| formula | system | theory | remark | N 1s core ionization energy (relative to the vacuum level of the surface with no adsorbate, calibrated using one experimental peak) [eV] |
|---|---|---|---|---|
| F-terminated m-HfO2(-111) (18.3 F nm⁻²) | N atom (bonded to N and C, and to Hf of the surface) of intact adsorbed benzotriazole, adsorbed at a surface density of 0.76 × 10¹⁴ per cm² | r2SCAN ΔSCF on r2SCAN+rVV10 geometries | its lab check passed, but had no case like this; the surface is metastable, as it has a lower form; a bond of the surface opens | 407.17 |